DFT results

| Crystal | Symmetry | Theory | Result |
|---|---|---|---|
| Sc₂MoInC | #123 | r2SCAN | interband ε2 (3 eV) 15; interband ε2 (5 eV) 7.7 |
| Sc₄SnC₂Bi | #187 | r2SCAN | interband ε2 (0.5 eV) 10; interband ε2 (0.75 eV) 31; interband ε2 (1 eV) 24; interband ε2 (1.25 eV) 23; interband ε2 (1.5 eV) 15; interband ε2 (2 eV) 18 |
| Ta₃Al₃C | #227 | r2SCAN | interband ε2 (0.5 eV) 43; interband ε2 (0.75 eV) 37; interband ε2 (1 eV) 36; interband ε2 (1.25 eV) 36; interband ε2 (1.5 eV) 30; interband ε2 (2 eV) 22 |
| Ba₃Au₂Ge₂ | #71 | r2SCAN | interband ε2 (3 eV) 9.6; interband ε2 (5 eV) 6.0 |
| Dy₂Au₂In | #127 | r2SCAN | interband ε2 (3 eV) 13; interband ε2 (5 eV) 5.4 |
| Pd₂Pt₃Zn₄ | #164 | r2SCAN | interband ε2 (0.5 eV) 73; interband ε2 (0.75 eV) 67; interband ε2 (1 eV) 40; interband ε2 (1.25 eV) 27; interband ε2 (1.5 eV) 21; interband ε2 (2 eV) 14 |
| CaMnRuO6 | P312 | r2SCAN+U | interband ε2 (3 eV) 5.8; interband ε2 (5 eV) 3.6 |
| CaLa3Pt2 | Pmc21 | r2SCAN | interband ε2 (0.5 eV) 86; interband ε2 (0.75 eV) 50; interband ε2 (1 eV) 29; interband ε2 (1.25 eV) 22; interband ε2 (1.5 eV) 21; interband ε2 (2 eV) 14 |
| Li₈BaAg₄ | #139 | r2SCAN | interband ε2 (3 eV) 2.2; interband ε2 (5 eV) 2.4 |
| Sc₈C₃O₄N | #166 | r2SCAN | interband ε2 (3 eV) 6.0; interband ε2 (5 eV) 5.9 |
| Sr₂Pt₂In₃ | #12 | r2SCAN | interband ε2 (3 eV) 8.3; interband ε2 (5 eV) 5.1 |
| Pd₃SbO₈ | #166 | r2SCAN | interband ε2 (0.5 eV) 13; interband ε2 (0.75 eV) 2.4; interband ε2 (1 eV) 0.52; interband ε2 (1.25 eV) 0.42; interband ε2 (1.5 eV) 0.12; interband ε2 (2 eV) 0.91 |
| MgPd₆Pt₅ | #65 | r2SCAN | interband ε2 (0.5 eV) 156; interband ε2 (0.75 eV) 81; interband ε2 (1 eV) 57; interband ε2 (1.25 eV) 44; interband ε2 (1.5 eV) 33; interband ε2 (2 eV) 19 |
| NiAu | P4/nmm | r2SCAN | interband ε2 (3 eV) 9.2; interband ε2 (5 eV) 5.7 |
| K2Pd3Tl | R-3m | r2SCAN | interband ε2 (3 eV) 8.2; interband ε2 (5 eV) 3.0 |
| Ca₄Pt₃Cu | #25 | r2SCAN | interband ε2 (3 eV) 11; interband ε2 (5 eV) 5.2 |
| MgCu₂In | #225 | r2SCAN | interband ε2 (3 eV) 11; interband ε2 (5 eV) 4.2 |
| Sr₂CuAu₃Ge₄ | #115 | r2SCAN | interband ε2 (3 eV) 11; interband ε2 (5 eV) 6.8 |
| CaRh₅P₂ | #71 | r2SCAN | interband ε2 (3 eV) 12; interband ε2 (5 eV) 6.0 |
| Sr₂NiGe₃ | #69 | r2SCAN | interband ε2 (3 eV) 11; interband ε2 (5 eV) 6.7 |
| Pt₅Au | #12 | r2SCAN | interband ε2 (3 eV) 11; interband ε2 (5 eV) 4.6 |
| Sr₂ZrIrO₆ | #225 | r2SCAN | interband ε2 (0.5 eV) 1.2; interband ε2 (0.75 eV) 0.27; interband ε2 (1 eV) 0.09; interband ε2 (1.25 eV) 0.03; interband ε2 (1.5 eV) 0.00; interband ε2 (2 eV) 0.00 |
| LaInGaSn | #47 | r2SCAN | interband ε2 (3 eV) 9.9; interband ε2 (5 eV) 7.1 |
| Mg₄CuIn₃ | #123 | r2SCAN | interband ε2 (0.5 eV) 85; interband ε2 (0.75 eV) 29; interband ε2 (1 eV) 45; interband ε2 (1.25 eV) 50; interband ε2 (1.5 eV) 23; interband ε2 (2 eV) 15 |
| TiPdAuAl | F-43m | r2SCAN | interband ε2 (3 eV) 14; interband ε2 (5 eV) 11 |
| Ag2HgGeTe2S2 | Fmm2 | r2SCAN+rVV10 | interband ε2 (3 eV) 6.0; interband ε2 (5 eV) 7.7 |
| SrMgPt | #62 | r2SCAN | interband ε2 (3 eV) 8.7; interband ε2 (5 eV) 2.8 |
| La₂YGaC | #123 | r2SCAN | interband ε2 (3 eV) 11; interband ε2 (5 eV) 6.7 |
| Ti₂CrRh | #123 | r2SCAN | interband ε2 (0.5 eV) 48; interband ε2 (0.75 eV) 51; interband ε2 (1 eV) 44; interband ε2 (1.25 eV) 37; interband ε2 (1.5 eV) 37; interband ε2 (2 eV) 24 |
| Fe₂In₂O₇ | #227 | r2SCAN+U | interband ε2 (3 eV) 6.0; interband ε2 (5 eV) 5.5 |
| Y₃PdZn₃Ge₂ | #189 | r2SCAN | interband ε2 (3 eV) 17; interband ε2 (5 eV) 8.1 |
| Y₃Ni₄Zn₂ | #12 | r2SCAN | interband ε2 (3 eV) 12; interband ε2 (5 eV) 4.5 |